First-principles data

formula	space group	system	method	remark	result
Mo₃RuCN	Imm2	-0.5% [100] uniaxial strain	r²SCAN	doubtful: the average over energy may be far from the value at the Fermi level itself, and can even change the other way	density of electronic states g(E) within roughly 0.2 eV on either side of the Fermi level 0.637 states/eV per atom
PdAgSn6	R-3	-	r²SCAN	-	density of electronic states g(E) within roughly 0.2 eV on either side of the Fermi level 0.414 states/eV per atom
Al₅NAs₂Sb₂	R3m	-	rVV10	-	density of electronic states g(E) within roughly 0.2 eV on either side of the Fermi level 0.115 states/eV per atom
MoIr₂Co	Amm2	-	GGA-PBEsol	-	density of electronic states g(E) within roughly 0.2 eV on either side of the Fermi level 0.733 states/eV per atom; electron spin polarization in an energy window around E_F 2.56 %; polycrystalline shear modulus in the Voigt-Reuss-Hill approximation 178.0 GPa; Hill-averaged Young's modulus 453.8 GPa; highest spin magnetic moment among all atomic sites 0.545 μB; isotropic Poisson ratio (VRH) 0.275
Hf3S5Te	P3m1	+4.5% shear strain between [11-20] and [0001]	OFR2	-	density of electronic states g(E) within roughly 0.2 eV on either side of the Fermi level 0.199 states/eV per atom
V₃Zn	Pm3̄m	-	GGA-PBEsol	-	density of electronic states g(E) within roughly 0.2 eV on either side of the Fermi level 1.554 states/eV per atom; average v_F 2.448 10⁵ m/s; electron spin polarization in an energy window around E_F -2.05 %; highest spin magnetic moment among all atomic sites 0.088 μB
Nb₄W₂CoNi	R3̄m	biaxially strained by -1% in the (0001) plane	LDA	-	density of electronic states g(E) within roughly 0.2 eV on either side of the Fermi level 0.916 states/eV per atom; electron spin polarization in an energy window around E_F 13.19 %; highest spin magnetic moment among all atomic sites 0.614 μB; E_strained − E_unstrained 3.485 meV/atom; direction-averaged in-plane stress σ_ip (positive for tension) -3.707 GPa
CoPtPdNi	P2/m	-	GGA-PBEsol	-	density of electronic states g(E) within roughly 0.2 eV on either side of the Fermi level 1.326 states/eV per atom; average v_F 2.686 10⁵ m/s; electron spin polarization in an energy window around E_F -70.79 %; highest spin magnetic moment among all atomic sites 1.941 μB
Ir7In	Fm-3m	-	vdW-DF-cx	doubtful	density of electronic states g(E) within roughly 0.2 eV on either side of the Fermi level 0.769 states/eV per atom
Mo5V3	Cmmm	-	LDA	-	density of electronic states g(E) within roughly 0.2 eV on either side of the Fermi level 0.537 states/eV per atom
RuCu₃Al₃	R3m	+2% axial strain along [112̄0] at fixed cross-section	optPBE-vdW	-	density of electronic states g(E) within roughly 0.2 eV on either side of the Fermi level 0.535 states/eV per atom
CaCuO2	P4/mmm	+1.8% shear strain between [001] and [100]	GGA-PBEsol	-	density of electronic states g(E) within roughly 0.2 eV on either side of the Fermi level 0.178 states/eV per atom; average v_F 6.615 10⁵ m/s; E_strained − E_unstrained 0.460 meV/atom; shear stress σ_s 0.713 GPa
Mo₂CrTaN₄	P3̄m1	-	optB88-vdW	-	density of electronic states g(E) within roughly 0.2 eV on either side of the Fermi level 0.485 states/eV per atom
La3Mg4Sc	P4/mmm	-	HSEsol	-	density of electronic states g(E) within roughly 0.2 eV on either side of the Fermi level 0.893 states/eV per atom
W₅Co	Cmmm	-2.25% axial strain along [100] at fixed cross-section	GGA-PBEsol	-	density of electronic states g(E) within roughly 0.2 eV on either side of the Fermi level 0.847 states/eV per atom; electron spin polarization in an energy window around E_F -31.14 %; highest spin magnetic moment among all atomic sites 1.189 μB; E_strained − E_unstrained 11.60 meV/atom; uniaxial stress σ (positive in tension) -11.35 GPa
BaCu₂Ga₂	P4/nmm	-	LDA	-	density of electronic states g(E) within roughly 0.2 eV on either side of the Fermi level 0.634 states/eV per atom